CN adsorbed on CHC-precovered Ir(211) with 3.7 CHC per nm² (1.09 nm² surface supercell) was studied in rev-vdW-DF2 (remark: the search may have missed a lower arrangement of the layer), where its shortest bond from adsorbate C to surface Ir equals 1.96 Å, its shortest bond from adsorbate N to surface Ir equals 2.40 Å and its C-N bond length within the adsorbate equals 1.20 Å.